Computed values

Within HSE06@PBE, a two-dimensional crystal of Sn3S2Se4 (space group C2/m) (1L) is found to have a calculated smallest direct gap of 2.080 eV.